Computed values

amorphous In33.9Si3.2Mg2.8O60.1
functional: r²SCAN+rVV10
remark: a learned potential made the glass; this method failed its lab check; its conductivities tend to be low
Allen–Feldman κ at 600 K: 0.834 W m-1 K-1

amorphous Si55K23Mg22 oxide
functional: r²SCAN+rVV10
remark: a learned potential made the glass; this method failed its lab check; its conductivities tend to be low
Allen–Feldman κ at 600 K: 0.870 W m-1 K-1

amorphous SiC0.19 (2.512 g/cm3)
functional: r²SCAN+rVV10
remark: a learned potential made the glass; this method failed its lab check; its conductivities tend to be low
Allen–Feldman κ at 600 K: 0.842 W m-1 K-1

amorphous Si94La6 oxynitride with 35% N
functional: r²SCAN+rVV10
remark: a learned potential made the glass; this method failed its lab check; its conductivities tend to be low
Allen–Feldman κ at 100 K: 0.412 W m-1 K-1
Allen–Feldman κ at 150 K: 0.617 W m-1 K-1
Allen–Feldman κ at 200 K: 0.769 W m-1 K-1
Allen–Feldman κ at 250 K: 0.882 W m-1 K-1
Allen–Feldman κ at 400 K: 1.09 W m-1 K-1
Allen–Feldman κ at 500 K: 1.16 W m-1 K-1

amorphous SiTeSe (atomic ratio Si:Te:Se = 25:40:35)
functional: r²SCAN+rVV10
remark: a learned potential made the glass; this method failed its lab check; its conductivities tend to be low
Allen–Feldman κ at 600 K: 0.120 W m-1 K-1

amorphous Zn32In14.4O53.6
functional: r²SCAN+rVV10
remark: a learned potential made the glass; this method failed its lab check; its conductivities tend to be low
Allen–Feldman κ at 600 K: 0.893 W m-1 K-1

amorphous SiC:H (52 at.% Si, 23 at.% C and 25 at.% H, 2.187 g/cm3)
functional: r²SCAN+rVV10
remark: a learned potential made the glass; this method failed its lab check; its conductivities tend to be low
Allen–Feldman κ at 600 K: 0.762 W m-1 K-1

amorphous Nb11.3Ti8.3W5.3Zr4.7O70.3
functional: r²SCAN+rVV10
remark: a learned potential made the glass; this method failed its lab check; its conductivities tend to be low
Allen–Feldman κ at 100 K: 0.375 W m-1 K-1
Allen–Feldman κ at 150 K: 0.516 W m-1 K-1
Allen–Feldman κ at 200 K: 0.616 W m-1 K-1
Allen–Feldman κ at 250 K: 0.688 W m-1 K-1
Allen–Feldman κ at 400 K: 0.813 W m-1 K-1
Allen–Feldman κ at 500 K: 0.855 W m-1 K-1

amorphous Si61La39 oxynitride with 17% N
functional: r²SCAN+rVV10
remark: a learned potential made the glass; this method failed its lab check; its conductivities tend to be low
Allen–Feldman κ at 100 K: 0.353 W m-1 K-1
Allen–Feldman κ at 150 K: 0.475 W m-1 K-1
Allen–Feldman κ at 200 K: 0.560 W m-1 K-1
Allen–Feldman κ at 250 K: 0.622 W m-1 K-1
Allen–Feldman κ at 400 K: 0.730 W m-1 K-1
Allen–Feldman κ at 500 K: 0.768 W m-1 K-1

amorphous Ge48In13Se27Te12
functional: r²SCAN+rVV10
remark: a learned potential made the glass; this method failed its lab check; its conductivities tend to be low
Allen–Feldman κ at 600 K: 0.212 W m-1 K-1

amorphous Ta9.8Hf8.9Ti6.7Ge6.3O68.3
functional: r²SCAN+rVV10
remark: a learned potential made the glass; this method failed its lab check; its conductivities tend to be low
Allen–Feldman κ at 600 K: 0.839 W m-1 K-1

amorphous Ta23.5Y7O69.4
functional: r²SCAN+rVV10
remark: a learned potential made the glass; this method failed its lab check; its conductivities tend to be low
Allen–Feldman κ at 100 K: 0.378 W m-1 K-1
Allen–Feldman κ at 150 K: 0.510 W m-1 K-1
Allen–Feldman κ at 200 K: 0.605 W m-1 K-1
Allen–Feldman κ at 250 K: 0.674 W m-1 K-1
Allen–Feldman κ at 400 K: 0.790 W m-1 K-1
Allen–Feldman κ at 500 K: 0.827 W m-1 K-1